First-principles data

As6 Ca5 Sn2 (Pbam), temperature: 300 by r2SCAN => lattice thermal conductivity along c at 300 K by the Boltzmann equation in r2SCAN 2.04 W/(m K)